rock-salt scandium arsenide, (001)-oriented surface, 13.5 Å thick film by SevenNet-l3i5 (machine-learned potential) -> surface energy σ 0.61 J m⁻²
SnSSe (space group C2/m) by r2SCAN+D3(BJ)-ATM -> formation enthalpy -0.51 eV/atom
LaYSeS (space group R3m), substitutional Sc impurity at the Y site, 1/7 substitution by HSE06 -> N(E) within ~0.4 eV of EF 0.352 states/eV per atom
BaMg6Al2 (space group P4/mmm) by LDA -> N(E) within ~0.4 eV of EF 0.454 states/eV per atom
YAgOSe (space group R-3m) by PBEsol -> theoretical direct band gap 0.687 eV
Sn5Ge4Si3 (space group Cm), substitutional Bi impurity at the Sn site (next to 1 Ge and 3 Sn), 1/15 substitution by r2SCAN -> substitution energy E_sub 0.67 eV
Mg2Cd3ZnTe6 (space group P-4m2) by r2SCAN -> unit-cell parameter a 4.558 Å, cell parameter along the c axis 19.40 Å
ordered Ga0.5Al0.5Bi (space group I-42d), (110)-oriented surface, 4.5 Å thick film by HSE06 -> electron affinity (EA) 3.48 eV
ScSi2TaO8 (space group I-4), neutral O self-interstitial, supercell size: 24 atoms, reference: pure elements by LDA (remark: doubtful: it includes the strain energy of another functional's geometry) -> formation enthalpy 1.90 eV
Ca6NiAs2 (space group P-62m), (10-10)-oriented surface, 20.4 Å thick film by HSE06 (remark: doubtful: it includes the strain energy of another functional's geometry) -> surface energy σ 0.42 J m⁻²
β-HCoO2 by PBEsol+U -> theoretical direct band gap 2.221 eV
LaRhNiAl2 (space group P4/nmm), (100)-oriented surface, 4.3 Å thick film by r2SCAN+rVV10 -> N(E) within ~0.2 eV of EF 0.548 states/eV per atom
C15 LaCo2 by PBEsol+DMFT -> largest persistent d-electron local moment in the paramagnet 0.489 Bohr magnetons, largest equal-time local magnetic moment of any d shell 1.530 Bohr magnetons, quasiparticle mass enhancement 1.864
LaTiO3 (lanthanum titanium trioxide) (space group C2/m), (001)-oriented surface, 5.8 Å thick film by HSE06 -> theoretical direct band gap 0.616 eV [observed: bulk LaTiO3 (orthorhombic perovskite, Pnma): band gap = 0.2 eV (Mott gap)]
YHf5N6 (space group C2/m), neutral vacant N site (site 1 of 2), simulation box of 36 atoms by PBEsol -> N(E) within ~0.4 eV of EF 0.301 states/eV per atom
AgTeI (space group C2/m), (100)-oriented surface, 10.9 Å thick film by HISS+SOC (remark: doubtful: it includes the strain energy of another functional's geometry) -> surface energy σ 0.06 J m⁻²